Calculated properties

Fe2LuBaO5 (P4/mmm) / PBEsol / near-Fermi-level density of states (DOS, window half-width ≈ 0.2 eV) 0.409 states/eV per atom / spin polarization near the Fermi level -34.24 % / maximum local spin moment 2.975 Bohr magnetons
Ti2RhNiAg2Al2 (Fmm2) / PET-OMat-S (machine-learned potential) / atomic volume 15.4 Å3/atom
Pd12Pt3Fe (P4/mmm), at 10 gigapascals / PBEsol / atomic volume 13.9 Å3/atom
Lu6TeO12 (R-3), at the lattice parameters of Bi6TeO12 / r2SCAN / computed minimum direct band gap 3.022 eV